DFT results

[transition-state theory on RPBE//r2SCAN+rVV10] Ge(111):Cl, reaction H2(g) + Cl* → H* + HCl(g) (exchange with a surface group; the two bonds swap partners) at a surface Ge atom, in-plane supercell area 1.25 nm² (remark: not checked against measurements): log10(rate/s⁻¹) per free site from the gas at 1 Torr, 300 °C = -15.2, log10(rate/s⁻¹) per free site from the gas at 1 Torr, 400 °C = -12.3, log10(rate/s⁻¹) per free site from the gas at 1 Torr, 500 °C = -10.2
[ωB97M-V//r2SCAN+rVV10] α-cristobalite SiO2(101) with 4.9 single Si-OH groups per nm², reaction O-Hf(NEtMe)3* + Me2NNH2 → O-Hf(NEtMe)2(NHNMe2)* + HNEtMe (co-reactant's ligand exchange; following O-H* + Hf(NEtMe)4 → O-Hf(NEtMe)3* + HNEtMe; the grafted Hf is bonded to one O and one OH of the surface), in-plane supercell area 1.63 nm² (remark: not checked against measurements): adsorption energy before reaction, E(adsorbed) − E(separated) = -1.01 eV, energy change on going from the separated reactants to the separated products = -0.20 eV, ΔE_rxn from the separated reactants to the separated products, at the most favourable site found = -0.42 eV, energy of the adsorbed products relative to the separated reactants, before desorption = -0.48 eV, E_des of the gaseous product = 0.28 eV
[HSE06-D3(BJ)//r2SCAN+rVV10 with a ωB97M-V cluster correction] H-saturated Si(001)-(2×1) surface, reaction GeCl2(g) + H* → GeHCl2* (insertion in a surface bond) at a surface Ge atom next to Ge, A_cell = 2.36 nm² (remark: not checked against measurements): E(pre-reaction complex) − E(surface) − E(gas-phase reactant) = -0.61 eV, final-state energy referenced to the separated reactants = -1.08 eV
[RPBE//r2SCAN+rVV10] otherwise clean Si(001)-2×1, with one Sb atom just under the site, reaction H* + H* → H2(g) (recombinative desorption) at neighbouring atoms of two dimers in one row (Si-H and Si-H), 2.36 nm² cell (remark: r2SCAN+rVV10 missed its lab check on barriers): Ea = 1.95 eV, reverse activation barrier measured from the adsorbed final state = 0.31 eV
[r2SCAN] alpha-alumina in #167, interstitial gold atom, net magnetization 1 μB (q = +2), 0 μB (q = +1) (remark: the same atoms are lower as another defect; it has rearranged away from the named sites; such barriers missed their lab check, and real ones can be far lower): ΔEb for electron capture, q = +2 (classical, from potential energy curves along the configuration coordinate) = 2.35 eV, activation barrier for capture of an electron at charge +2, Marcus model = 2.27 eV, classical hole capture barrier at charge +1 from the configuration coordinate diagram = 0.32 eV, Marcus barrier for hole capture in charge state +1 = 0.12 eV
[r2SCAN] beryllium oxide in #186, (0001) I2 intrinsic stacking fault (remark: this method missed its lab check): fault energy per unit area = 75.6 mJ/m², unrelaxed fault energy = 77.0 mJ/m²
[rev-vdW-DF2//r2SCAN+rVV10] clean (100)-oriented TiN surface, reaction Ru(chd)(CO)3 → C9H7O3Ru* + H* (by C-H scission, on the surface's metal atoms; Ru(chd)(CO)3 = tricarbonyl(1,3-cyclohexadiene)ruthenium) at a full inhibitor layer of acetylacetone (enol) (bound by Hacac → C5H7O2* + ½ H2; 3.4 per nm²), less one molecule per cell,, in-plane cell area 1.78 nm² (remark: not checked against measurements; from a constrained structure, not a true saddle): apparent barrier (transition state vs. separated reactants) = 1.95 eV, shift of the transition-state energy by the inhibitor, inhibited less uninhibited surface, each at its best site = 1.80 eV
[r2SCAN+rVV10 + spin-orbit coupling] In on Sn's site in free-standing monolayer 1T-SnS2 (remark: one charge is never the lowest in HSE06 (negative U); such values missed their lab check): (+1/0) charge transition level above the VBM = 0.48 eV, (+1/0) charge transition level below the CBM = 1.48 eV, vacuum-aligned ε(+1/0) = -6.63 eV, (0/−1) charge transition level above the VBM = 0.52 eV, (0/−1) charge transition level below the CBM = 1.43 eV, vacuum-aligned ε(0/-1) = -6.59 eV
[r2SCAN] non-crystalline InGaZnO4, O atom (bonded to 3 In and 1 Ga; 2.62 Å from the defect) at interstitial H (charge -1; as H on metal; nearest metals Zn at 1.6 Å, Zn at 1.8 Å, In at 2.7 Å, In at 2.7 Å and Zn at 3.2 Å) (remark: not checked against measurements; a learned potential made the glass; usually not the lowest form at this charge; includes a lasting rearrangement of the glass; without the cell's charged background, about 0.2 eV higher per unit of positive charge; with the core hole its sign may differ): initial-state contribution to the O 1s binding energy shift from the average over O atoms in the defect-free film = -0.26 eV, O 1s binding energy shift without final-state effects, relative to the same atom in the absence of the defect = -0.05 eV
[HSE06 on r2SCAN geometries] In-Ga-Zn oxide (amorphous, 1:3:6 metal atomic ratio), 7 In atoms, quenched sample no. 1, free of defects (remark: such values missed their lab check, which had only other elements; a learned potential made the glass): average absolute nuclear quadrupole coupling constant C_Q of ¹¹⁵In across all sites = 193 MHz, mean absolute ¹¹⁵In quadrupolar coupling constant C_Q over the 3 sites coordinated by 5 O atoms = 248 MHz, mean absolute ¹¹⁵In quadrupolar coupling constant C_Q over the 3 sites coordinated by 6 O atoms = 122 MHz
[ωB97M-V/SMD//B3LYP-D4] the aqueous cleavage of the Si-O bond of Si(OH)3-OAl(OH)2(H2O) (a cluster model of a silicate of Al) by HF, 3 further explicit waters, etchant at 1 mol/L, associative path (remark: this method missed its lab check; the change with temperature is unreliable; the metal has fewer neighbors than in many solids, so may react far more easily than its film; the metal may hold too few waters; forms with a further bridge, which can be much lower, were left out): effective activation Gibbs energy at 80 °C (maximum rise above the lowest preceding minimum, reactants included) = 61.2 kJ/mol, log10 k (Eyring, per bond, k in s⁻¹, 80 °C, 1 M etchant) = 3.8
[r2SCAN+rVV10] O(2×1)/Mo(110) with threefold-hollow adsorption at θ_O = 0.5, surface Mo atom (bonded to 2 O and 10 Mo, and to Mo of the adsorbate; 1.1 Å below the adsorbate-free surface's top heavy atom) beside reacted Mo(C6H6)2 (split into C6H6Mo (on Mo and O) and C6H6 (with no bond to the surface)), 0.89 nm⁻² coverage (remark: other products may be lower): minimum bond distance r_min(Mo–O) = 2.06 angstrom, longest Mo–O bond length = 2.09 angstrom, length of the shortest molybdenum–molybdenum bond = 2.61 angstrom, longest Mo–Mo bond length = 3.22 angstrom, bond distance r(Mo–Mo) to the adsorbate = 2.53 angstrom